First-principles data

* Ca1 Cu1 P1 (space group P63/mmc): PW91 (remark: doubtful) electronic density of states near the Fermi level (within about 0.4 eV) 0.118 states/eV per atom
* ordered Ge0.25Si0.75C (space group P3m1), neutral carbon vacancy (site 4 of 4), 32-atom supercell, elemental reference states: MACE-MPA-0 (machine-learned potential) E_form 3.15 eV